We ran LAK on r²SCAN geometries on an O atom (bonded to 1 In and 2 Ga; 2.61 Å from the defect) at an O vacancy holding one H (charge -1; as H on metal; the missing O was bonded to 2 In and 2 Zn; nearest metals Zn at 1.7 Å, Zn at 1.9 Å, In at 2.7 Å, In at 2.7 Å and Ga at 3.2 Å) in amorphous InGaZnO₄ cooled from the melt at 270 K/ps (remark: such values missed their lab check; a learned potential made the glass; metals trap two of the electrons, and in HSE06 such forms are almost never as stable as charge +1; includes a lasting rearrangement of the glass) and found that its ¹⁷O quadrupole coupling constant (C_Q) is 4.31 MHz.